Within r2SCAN, NiY2Ge (P2_1/m) is found to have a shear modulus of 45 GPa and a Young's modulus of 113 GPa. Within r2SCAN, against HSE06's band edges, Pd_In in AIS (Pna2_1) is found to have a defect's donor level, below the conduction-band bottom of 1.14 eV, a defect's acceptor level, above the valence-band top of 1.14 eV and a defect's deepest level, from the nearer band edge of 0.47 eV. Within r2SCAN, Zr3C2Bi (P6_3/mmc) is found to have a net moment of 0.0 μB/atom. Within r2SCAN, Ni2Zr2Si3 (Cmcm) is found to have an energy of formation of -0.8 eV/atom.